r2SCAN+rVV10 gives the reaction SiH2Cl2 → SiH2Cl* + Cl* (dissociative adsorption) on unpassivated Au(111) surface (A = 1.16 nm² per surface cell) (remark: not checked against measurements) an E_ads before reaction (negative = bound) of -0.52 eV and a reaction energy relative to the separated reactants of -0.17 eV. rev-vdW-DF2 predicts that the band of the Si-O stretch of OH bonded to Si (mixed with the bend of OH bonded to Si; motion of the slab's own bonds; 5 modes per cell) at the reacting site before the step O-H* + Hf(MeCp)2Me(OMe) → O-Hf(MeCp)Me(OMe)* + MeCpH on α-cristobalite SiO₂(101) surface with 4.9 single silanol groups per nm² (in-plane cell area of 1.6 nm²) (remark: such values missed their lab check in r2SCAN+rVV10) has a harmonic freq. (intensity-weighted avg.) of 894 cm^-1. RPBE//r2SCAN+rVV10 predicts that the etch step (*Si)2(*SiCl)SiCl + FNO(g) → (*Si)(*SiCl)SiClF + *Si(NO) (FNO breaking the Si-Si back bond) on Cl-Si(100) surface (2×1, 1 Cl on each dimer atom) (simulation cell of 1.18 nm²) (remark: not checked against measurements) has an adsorption energy E_ads before reaction (negative = exothermic) of 0.59 eV. DD-PBE0 on HSE06 geometries gives a pair made of a P antisite on the In site and In-site Si in zincblende InP (charge +2, spin 1/2, about Cs symmetry, nucleus: P with 3 P at 2.24 to 2.25 Å, part of the defect, 2.8 Å from the atom with the most spin) a site spin magnetisation (Voronoi-cell integration) of 0.205 electrons. DFT-HSE06 gives Ge on Ti's site in anatase TiO2 (I41/amd) (net spin 1 μB at charge +1 and 0 μB at charge 0) (remark: from an extrapolated curve; such barriers missed their lab check, and real ones can be far lower) an electron capture barrier from Marcus theory (initial charge state +1) of 0.61 eV. r2SCAN+rVV10 predicts that monoclinic P21/c ZrO₂ co-doped with Y (6.25%) and Mo (3.12%) on the cation sublattice (fully relaxed Zr₂₉Y₂MoO₆₄ supercell, one special quasi-random structure) (remark: not checked against measurements) has a mean optical dielectric constant of 4.96. ωB97M-V//ωB97X-D3(BJ) predicts that gaseous Hf(NMe2)3(NSi2H6) (name: tris(dimethylamido)(disilylamido)hafnium) has a change in cation energy upon geometry optimization from the neutral structure (cation rearranges) of -0.81 eV. DFT-PBEsol predicts that a 6-atom Mg cluster on the bare (001) surface of tetragonal, β-Mo₂N-type W₂N (energetically preferred 3D or upright adsorption geometry) (remark: the surface is metastable, as it has a lower form) has a shortest Mg-Mg bond length in the cluster of 3.04 Å, a minimum distance to surface N atoms of 2.16 Å, a Bader net charge on the supported cluster (positive = electron-deficient) of 5.16 e, a cluster net spin magnetic moment from Hirshfeld analysis of 0.0 Bohr magnetons and a cluster adhesion energy referenced to the unrelaxed gas-phase cluster in its supported shape (positive means bound) of 10.57 eV. ωB97M-V//r2SCAN+rVV10 gives MoO2Cl2 adsorbed on hydroxylated tetragonal SrTiO3(001), SrO-ended, with 3.3 OH that bridge two Sr and 3.3 lattice OH per nm² (coverage 0.83 per nm², reacted: split into MoO2Cl (on O and Sr) and Cl (on Sr), 1 Mo-Cl bond opened) (remark: not checked against measurements; the real surface's reconstruction is left out; the surface is metastable, as it has a lower form; other products may be lower) a ΔE_ads, reactive, from the gas phase (exothermic < 0) of -3.42 eV. rev-vdW-DF2 gives the band of the O-H stretch of OH bonded to two Hf (one mode per cell) at the reacting site after the step O-H* + RuCp2 → O-Ru(C5H5)* + CpH on hydroxylated m-HfO₂(1̄11) with 2.3 terminal and 2.3 bridging OH groups per nm² (in-plane cell area of 1.3 nm²) (remark: such values missed their lab check in r2SCAN+rVV10; the product may have lower forms) a harmonic vibrational wavenumber ν̃ of 3620 cm^-1. ωB97M-V/C-PCM//B3LYP-D4 predicts that Si–Ge bond cleavage in Si(GeH₃)₃-GeH₃ (SiGe cluster model) by HF₂⁻ and NH₄⁺ in aqueous solution (direct reaction with 1 M pre-associated etchant without forming an adduct, 3 extra explicit solvent waters) (remark: this method missed its lab check) has a Gibbs free energy of the reactant complex relative to the separated reactants at 25 °C of 53.0 kJ/mol, a ΔG(separated reactants → TS1) at 25 °C for Si–Ge cleavage with Si–F formation and H transfer of 122.5 kJ/mol, a free energy at 25 °C of the bond-cleaved intermediate with a new group on the centre, relative to the isolated reactants of 116.9 kJ/mol, a TS2 free energy referenced to the free reactants (H-transfer step, T = 25 °C) of 121.8 kJ/mol and a ΔGPC relative to isolated reactants (T = 25 °C) of 8.0 kJ/mol. ωB97M-V//ωB97X-D3(BJ) predicts that the gas-phase reaction Ru(C2H5)Cp(CO)2 + SiH3OH → Ru(OSiH3)Cp(CO)2 + C2H6 (second reactant: a molecular model of a lone silanol, in its smallest model; surface modeled: silica) (remark: not checked against measurements) has a H(TS) − ΣH(isolated starting reactants) at 298 K for step 1 of 2 on the singlet path of 147.8 kJ/mol. r2SCAN+rVV10+SOC gives Mg_S defect in a free-standing 2H-WS₂ monolayer (remark: such values missed their lab check) a transition level ε(2+/+) measured from the VBM of -0.77 eV, a transition level ε(2+/+) measured down from the CBM of 2.48 eV, a CTL (+2/+1) w.r.t. vacuum of -6.49 eV, a transition level ε(+/0) measured from the VBM of 0.34 eV, a transition level ε(+/0) measured down from the CBM of 1.38 eV and a CTL (+1/0) w.r.t. vacuum of -5.39 eV. r2SCAN ΔSCF gives an O atom (neighbours Ga at 1.87 Å (which has 4 O), Ga at 1.89 Å (4 O), Ga at 2.15 Å (5 O)) in Ga-Zn-O in the amorphous phase (Ga:Zn at. ratio 2:1) (pristine, quenched model 5) (remark: not checked against measurements; a learned potential made the glass) an O 1s chemical shift in binding energy, referenced to the average of all O sites in the defect-free film of -0.11 eV. PBEsol on rescaled r2SCAN geometries gives a free-standing (112̄0) nanofilm (thickness 0.68 nm) of Ru (P6₃/mmc) (5-atomic-layer slab, ordered H adsorption on the top side at a coverage of 5 × 10¹⁴ atoms/cm²) (remark: this method missed its lab check on elements' work functions) an average work function of the top and bottom surfaces of 4.76 eV. PBEsol ΔSCF on r2SCAN+rVV10 geometries predicts that a Cl atom (bonded to Zr, and to Al of the surface; one of 2 alike) of intact adsorbed ZrCl4 on bare, unpassivated amorphous Al₂O₃ (at a coverage of 0.90/nm²) (remark: not checked against measurements; one small patch, and a learned potential made the glass; at best metastable, as a reacted form is lower) has a Cl 2p3/2 core-level shift (CLS) from the line of Cl bound to Zr in gas-phase ZrCl₄ of -0.67 eV. LAK on r2SCAN geometries gives F-43m SiGe with [O_Si] = 1.5×10²¹ cm⁻³ (6.25% of Si sites) (ordered alloy, periodic array of neutral dopants, at the undoped r2SCAN lattice, site symmetry mm2, no spin-orbit coupling) (remark: not checked against measurements; the host is distorted throughout the cell; another form is close in energy, and other methods may prefer it) a L-valley offset from the conduction band edge in the undoped material of 0.451 eV. r2SCAN on r2SCAN+rVV10 geometries gives a C atom (in C5H4F3O2, which has no bond to the surface; bonded to O and 2 C; one of 2 alike) of reacted trifluoroacetylacetone (enol) (split into C5H4F3O2 (with no bond to the surface) and H (on N)) on NH₂/NH-terminated β-Si₃N₄(0001) with 6.0 NH₂ nm⁻² and 6.0 NH nm⁻² (at a coverage of 0.67/nm²) (remark: other products may be lower) a ground-state Bader charge of C of 0.84 e, a final-state Bader charge of C, including the core-hole charge of -0.29 e, a core-hole-induced increase in the adsorbate's Bader electron count (overestimates CT) of 0.09 and a range of initial-state C 1s core-level shifts among like atoms (max − min) of 0.09 eV. DFT-r2SCAN gives a pair made of O-site N and In-site Ti in bixbyite In₂O₃ (Ia3̄) (charge state 0, at the In site coordinated by 6 O at 2.13–2.23 Å) a Bader charge of one O atom 2.2 Å from the defect center of -1.28 e, a Bader charge of one O atom 2.3 Å from the defect center of -1.30 e, a Bader charge of one O atom 2.4 Å from the defect center of -1.28 e, a Bader charge of one O atom 2.5 Å from the defect center of -1.28 e, a Bader charge of one In atom 2.6 Å from the defect center of 1.89 e and an average net Bader charge of 2 indium atoms at a distance of 2.9 Å from the defect centre of 1.89 e. harmonic transition-state theory on rev-vdW-DF2 gives the reaction SiH2I2* → SiH2I* + I* on Si-terminated MnP-type RhSi(011) (axes b < a < c) precovered with 4.4 CH2CHCH2 per nm² (in-plane cell area 1.58 nm²) (remark: this method missed its lab check on clean surfaces' barriers; the layer rearranges into a higher form than its reference, and a lower one may exist; a lower path may have been missed; the saddle is mainly another motion than the bond's breaking) a decadic logarithm of the forward rate coefficient in s⁻¹ at 200 °C of -7.2, a decadic logarithm of the forward rate coefficient in s⁻¹ at 300 °C of -3.8, a decadic logarithm of the forward rate coefficient in s⁻¹ at 400 °C of -1.4, a log10 of the backward rate constant in site⁻¹ s⁻¹ at 300 °C and unit coverages of -6.1 and a log10 of the reactive sticking coefficient at 300 °C, neglecting site blocking by the layer of -16.9. harmonic transition-state theory on r2SCAN+rVV10//rev-vdW-DF2 predicts that the reaction CHCHC* → CHCC* + H* on Si-terminated ZrSi₂(021) (axes c < a < b) (remark: the same calculation in rev-vdW-DF2 missed its lab check on barriers; a much lower path may exist) has a decadic logarithm of the forward rate coefficient in s⁻¹ at 200 °C of -1.3, a decadic logarithm of the forward rate coefficient in s⁻¹ at 300 °C of 1.2, a decadic logarithm of the forward rate coefficient in s⁻¹ at 400 °C of 3.1 and a log10 of the backward rate constant in site⁻¹ s⁻¹ at 300 °C and unit coverages of 1.0. LAK with a full core hole on r2SCAN geometries gives an O atom (neighbours Ga at 1.88 Å (which has 4 O), Ga at 1.90 Å (5 O), Ga at 1.91 Å (5 O)) in amorphous In-Ga oxide (In:Ga = 1:5) (defect-free, quenched sample 8, 1 eV broadening, energy scale calibrated to ZnO's measured peak) (remark: not checked against measurements; a learned potential made the glass) a cross section at the 1st of 3 maxima in the O K-edge NEXAFS spectrum of 1.49 Mb, a cross section at the 2nd of 3 maxima in the O K-edge NEXAFS of 0.75 Mb and an O K-edge XANES peak cross-section (peak 3 of 3) of 0.54 Mb. optB88-vdW on rev-vdW-DF2 geometries predicts that an ordered monolayer of the thiol C11H24OS (R-SH → RS* + ½ H2, R = 11-hydroxyundecyl) on clean Ni(111) single-crystal surface (5.5 × 10¹⁴ molecules/cm², 2 per cell) (remark: not checked against measurements) has a ΔE_rxn per molecule (vs uncoated surface + gas, negative if favourable) of -2.97 eV. DFT-r2SCAN gives an O atom (bonded to 1 In, 1 Ga and 1 Zn; 3.68 Å from the defect) at interstitial H (charge -1; as a hydroxyl; nearest metals Zn at 2.5 Å, Ga at 2.5 Å, Ga at 2.6 Å, Zn at 2.9 Å and Ga at 3.1 Å) in amorphous In-Ga-Zn-O (In:Ga:Zn = 1:2:1) (remark: such values missed their lab check; a learned potential made the glass; it may ionize in a larger cell; metals trap two of the electrons, and in HSE06 such forms are almost never as stable as charge +1; includes a lasting rearrangement of the glass) an electric quadrupole coupling constant C_Q of the O-17 nucleus of 5.11 MHz and an electric-field-gradient (EFG) asymmetry η of 0.39. r2SCAN+rVV10 gives the band of the antisymmetric deformation of CH3 bonded to Ir (2 modes per cell) at the reacting site before the step Me* + H* → CH4 (earlier: CH4 dissociates at a bond to H) on uncovered (111) face of iridium (in-plane cell area of 1.0 nm²) (remark: such values missed their lab check in r2SCAN+rVV10) a harmonic freq. (intensity-weighted avg.) of 1420 cm^-1 and a harmonic wavenumber with deuterium substituted for hydrogen of 1033 cm^-1. DFT-r2SCAN predicts that a pair made of B-site Mg and a vacant B site in h-BN (P6₃/mmc) (at the experimental lattice parameters, charge state -2) (remark: such values missed their lab check, which had only other elements) has an initial-state shift in B 1s core-electron binding energy (ΔCEBE) from its perfect-crystal value, for a single atom 1.8 Å from the defect center of -2.57 eV, an initial-state shift in B 1s core-electron binding energy (ΔCEBE) from its perfect-crystal value, for a single atom 2.2 Å from the defect center of -1.55 eV, an initial-state shift in B 1s core-electron binding energy (ΔCEBE) from its perfect-crystal value, for a single atom 2.4 Å from the defect center of -1.55 eV, an initial-state shift in B 1s core-electron binding energy (ΔCEBE) from its perfect-crystal value, for a single atom 2.9 Å from the defect center of -0.49 eV, an initial-state shift in B 1s core-electron binding energy (ΔCEBE) from its perfect-crystal value, for a single atom 3.1 Å from the defect center of -1.83 eV and an initial-state B 1s core-level binding-energy shift relative to the perfect crystal (single atom 3.6 Å from the defect center, lower value of the 2 inequivalent sites at that distance) of -2.19 eV. DFT-r2SCAN predicts that a pair made of La-site Hf and La-site Hf in hexagonal La₂O₃ (P3̄m1) (charge state +2, at the O site coordinated by 4 La at 2.37–2.45 Å) has an average net Bader charge of 2 oxygen atoms at a distance of 1.4 Å from the defect centre of -1.41 e, an average net Bader charge of 2 oxygen atoms at a distance of 2.5 Å from the defect centre of -1.36 e, an average net Bader charge of 2 oxygen atoms at a distance of 2.8 Å from the defect centre of -1.41 e, an average net Bader charge of 4 oxygen atoms at a distance of 3.4 Å from the defect centre of -1.38 e, an average net Bader charge of 2 oxygen atoms at a distance of 5.2 Å from the defect centre of -1.35 e and an average net Bader charge of 2 lanthanum atoms at a distance of 5.6 Å from the defect centre of 2.10 e. RPBE on r2SCAN geometries gives Ti substituting for Ta in amorphous Ta₃₉Al₁₄N₄₇ (avg. over sites) (remark: not checked against measurements; a learned potential made the glass; sites were chosen for an easy hop of the host's atom) a defect-pair binding energy with a neighbouring V_Ta (positive: attractive, negative: repulsive) of -0.19 eV, a vacancy exchange barrier with a neighboring Ta vacancy of 0.95 eV and a difference in vacancy-mediated diffusion activation energy from Ta self-diffusion, taken as barrier difference less vacancy binding energy of -0.30 eV. PBEsol on r2SCAN geometries predicts that dissolved Y in W (Pm-3n) (remark: the same calculation in r2SCAN missed its lab check on differences between solutes) has an equilibrium vacancy-mechanism diffusion activation energy Q, measured from its lowest-energy site of 5.84 eV. B3LYP-D4/C-PCM predicts that the transition state in the aqueous cleavage of the Ge-H bond of GeH2(GeH3)-H (a cluster model of germanium) by HF with H3O⁺ (3 further explicit waters, etchant at 1 mol/L, its parts already together, direct path with no adduct; at this point: Ge-F forms, Ge-H breaks and 3 H transfers) has a Ge–H(leaving group) distance of 1.776 Å, an abs(ν_imag) of 817 cm^-1, an interatomic distance r(Ge-F) for the developing bond of 2.178 Å and an angle between the forming bond and the leaving-group bond of 175 deg. HSE06 at r2SCAN's lattice predicts that interstitial H next to interstitial H in CaF2 (Fm-3m) (charge 0, D3d symmetry, local vibrational mode: the 3rd highest of 3, mainly a rattling of the whole H2 molecule) has an ω_harm of 601 cm^-1. r2SCAN+rVV10 predicts that the band of the symmetric Mo-F stretch of F bonded to three Mo (2 modes per cell) at the reacting site before the step WF4* → WF3* + F* (earlier: WF6 dissociates at its bond to F, then the fragment gives F to the face) on uncovered (110) face of molybdenum (in-plane cell area of 1.1 nm²) (remark: such values missed their lab check in r2SCAN+rVV10) has a harmonic freq. (intensity-weighted avg.) of 419 cm^-1.